Simulation summary

| formula | space group | system | theory | remark | result |
|---|---|---|---|---|---|
| Ir | Fm-3m | free-standing 1.11 nm thick (111) film, 5 atomic layers, with 7.8 O atoms/nm² adsorbed in an ordered layer on the top face | DFT (r2SCAN) | not checked against measurements | adsorption energy per O atom (against ½ O2, negative if bound, without zero-point energy) -1.70 eV |
| amorphous In2O3 | - | O atom (bonded to 4 In; 2.92 Å from the defect) at interstitial H (charge -1; as H on metal; nearest metals In at 1.9 Å, In at 2.0 Å, In at 2.9 Å, In at 3.0 Å and In at 3.2 Å) | LAK on r²SCAN geometries | such values missed their lab check; a learned potential made the glass; usually not the lowest form at this charge | quadrupole coupling C_Q of ¹⁷O -1.74 MHz |
| amorphous Si₃N₄ with surface densities of 4.3 NH₂ and 4.3 NH per nm² | - | reaction N-H* + Mo(NMe2)4 → N-Mo(NMe2)3* + HNMe2 (Mo(NMe2)4 = tetrakis(dimethylamido)molybdenum) at a full inhibitor layer of acetic acid (bound by AcOH + NH2* → C2H3O2* + NH3; 4.3 per nm²), 1.16 nm² surface unit cell, gas-phase pressure of 10 Pa | transition-state theory on optB88-vdW//r²SCAN+rVV10 | not checked against measurements; its edge-sharing tetrahedra may be unusually reactive; its electronic state is in doubt; one patch of a glass that a learned potential made; the slab has a lower form; with estimated vibrations | log10 of the net rate per site in s⁻¹, ignoring competing reactions (150 °C) -15.1; log10 of the net rate per site in s⁻¹, ignoring competing reactions (250 °C) -12.7; log10 of the net rate per site in s⁻¹, ignoring competing reactions (350 °C) -11.1 |
| gaseous YCp3(NHMe2) | - | - | PBE0-D3(BJ) | - | dipole moment 3.98 D; HOMO energy -5.34 eV; theoretical HOMO-LUMO gap 4.87 eV; zero-point energy 913.3 kJ/mol; standard entropy at 298 K 589 J/(mol K); harmonic wavenumber of the strongest infrared band 796 cm-1 |
| system of one Se atom and an unsupported graphene layer with one vacant C site | - | - | r²SCAN+rVV10 | barely checked against measurements | binding energy (at its deepest site, against the free atom, positive if bound) 5.71 eV |
| T2-phase Ta₅GeB₂ | - | at the r2SCAN equilibrium geometry | r²SCAN + spin-orbit coupling + Boltzmann transport with a constant mean free path | the same calculation in r2SCAN missed its lab check | apparent carrier density from the size of the mean Hall coefficient at 295 K 1.25 ×10²² cm⁻³; Hall mobility at 295 K per nm of mean free path 2.46 cm²/(V s) |
| reaction Ti(CH3CH(CH3)O)2(NH2)* → Ti(CH3CH(CH3)O)2(NH)* + H* on N/Ti-terminated TiN(100) | - | - | optB88-vdW//rev-vdW-DF2 | the same calculation in rev-vdW-DF2 missed its lab check | activation barrier from the adsorbed reactant 0.96 eV |
| amorphous Ga2O3 | - | O atom (bonded to 4 Ga; 3.31 Å from the defect) at an O vacancy holding one H (charge +1; as H on metal; the missing O was bonded to 3 Ga; nearest metals Ga at 1.8 Å, Ga at 1.9 Å, Ga at 2.4 Å, Ga at 3.3 Å and Ga at 3.6 Å) | DFT (r2SCAN) | not checked against measurements; a learned potential made the glass; without the cell's charged background, about 0.2 eV higher per unit of positive charge; with the core hole its sign may differ | initial-state O 1s binding-energy shift (relative to its element's mean in the defect-free film) -0.25 eV; initial-state O 1s binding-energy shift (relative to the same atom without the defect) 0.18 eV |